Computed values

CsCaCuBr4 [P21/m]
functional: r2SCAN+rVV10
Cu–Br nearest-neighbor distance: 2.40 Å
Ca–Br nearest-neighbor distance: 2.83 Å
Cs–Br nearest-neighbor distance: 3.39 Å

Ca2YCu9 [P63/mmc]
functional: r²SCAN
shortest Cu–Cu distance: 2.49 Å
Y–Cu nearest-neighbor distance: 2.94 Å
Ca–Cu nearest-neighbor distance: 2.97 Å